Calculated properties

gaseous TiCl2(NEt2)⁻, triplet, anion of: dichloro(diethylamido)titanium | PBE0-D3(BJ)//ωB97X-D3(BJ) (remark: the singlet is spin-contaminated, so the true gap may differ much) | ΔE_elec(singlet − triplet) 0.30 eV
β-MgPd3 | LAK (remark: not checked against measurements) | ρ₀λ product (constant mean free path approximation) 8.63 ×10⁻¹⁶ Ω m²
isolated neutral Cr–Bi atom pair, lowest electronic state found, head-on collision, by centre-of-mass energy | scalar-relativistic CCSD(T) (remark: not checked against measurements; lacks spin-orbit coupling, which matters here) | apsis of the collision at 1 eV 2.051 Å | apsis of the collision at 3 eV 1.928 Å | apsis of the collision at 10 eV 1.715 Å | apsis of the collision at 30 eV 1.468 Å
O_ad on Al3Sc(111) (mixed Al/Sc termination), 1.1 O atoms/nm², most stable site | BEEF-vdW on rescaled rev-vdW-DF2 geometries (remark: the same calculation in rev-vdW-DF2 missed its lab check on pure metals) | ΔE_O = E(O*) − E(*) − [E(H2O, gas) − E(H2, gas)] -2.16 eV
AsCl3 on hydroxylated α-cristobalite SiO2(101) with 4.9 Q3 silanols per nm², coverage 0.61 per nm², intact | RPBE-D3//r²SCAN+rVV10 (remark: the same calculation in r2SCAN+rVV10 missed its lab check) | energy of adsorption, negative when adsorption is favorable -0.45 eV
AlN, germanium on the aluminum site next to a nitrogen-site vacancy, in its lowest form at each charge | HSE06 (remark: not checked against measurements) | charge-state +1 relaxation volume, Fermi level pinned to the valence band edge 0.9 Å³ | relaxation volume at charge +1, Fermi level at the bottom of the conduction band 7.9 Å³ | change in formation energy per unit tensile biaxial strain in the (001) plane for charge state +1 with the Fermi level at the valence band maximum 69 meV/% | strain derivative of the defect formation energy for uniaxial stress along [100] (tensile strain positive), charge state +1, EF at the VBM, minimum over defect orientations 2 meV/% | maximum strain derivative of the defect formation energy over orientations, uniaxial tension along [100], charge state +1, Fermi level at the VBM 69 meV/%
4H-SiC, interstitial sodium, 4H polytype, charge +1, no free-carrier scattering, 1e20 defects/cm³, averaged over directions | HSE06 (partly with r²SCAN force constants) + T-matrix and Boltzmann transport (remark: the same calculation in r2SCAN missed its lab check on dopants that give free carriers; the defect's scattering is probably a little low; from a small supercell, whose images affect the defect strongly) | phonon thermal conductivity at 300 K including only the defect's force-constant perturbation and not its mass 350 W m-1 K-1
amorphous Al2O3 with 7.2×10¹⁴ OH/cm², bis(tert-butylimido)bis(dimethylamido)molybdenum adsorbed on a full inhibitor layer of ethanol (bound by EtOH + OH* → C2H5O* + H2O; 5.4 per nm²), 1.11 nm² cell | rev-vdW-DF2//r²SCAN+rVV10 (remark: not checked against measurements; crowded by its periodic images; one patch of a glass that a learned potential made; the slab has a lower form) | energy change on adsorption of the intact molecule (negative if bound) -0.78 eV
bare RuAl(110), surface Ru atom (bonded to 6 Al and 4 Ru, and to F of the adsorbate; level with the adsorbate-free surface's top heavy atom) beside adsorbed atomic F, coverage 1.00 per nm² | r²SCAN+rVV10 | distance from Ru to its nearest bonded Al neighbour 2.51 Å | longest Ru-Al bond distance 2.76 Å | smallest bonded Ru–Ru distance 2.84 Å | longest Ru–Ru bond length 3.04 Å | distance from surface Ru to the bonded F atom of the adsorbate 2.41 Å
monoclinic HfO2 (space group P21/c), Ta on Hf's site, net spin 0 μB at charge +1 and 1 μB at charge 0 | HISS + one-dimensional multiphonon theory with HSE06 coupling (remark: near or past the s-wave limit, so it only shows fast capture; such values missed their lab check badly, and real capture can be far faster) | σn(T = 300 K) for direct multiphonon capture of an electron at a defect of charge +1 3.7e-14 cm²
single molybdenum atom substituted into the rhodium lattice 5.2 Å beneath the (110) face | rev-vdW-DF2 (remark: this method missed its lab check on pure metals) | ΔE_sub (Mo from Mo(s), Rh to Rh(s)) -1.02 eV
anatase polymorph of TiO2, (101) film at +2% biaxial strain, space group C2/m, the ideal anatase cell's axes, single domain at 0 K and fixed strain | LDA (remark: the same calculation in r2SCAN+rVV10 missed its lab check) | average static permittivity ⟨εs⟩ 52.7 | out-of-plane static dielectric constant 42.3 | a-axis static dielectric constant 46.7 | static dielectric constant along b 83.0 | c-axis static κ 28.3